Calculated properties

[r²SCAN] PtAgF6 (P-31c), neutral Pt vacancy, 48-atom cell, from the pure elements (remark: doubtful): energy of formation = 7.48 eV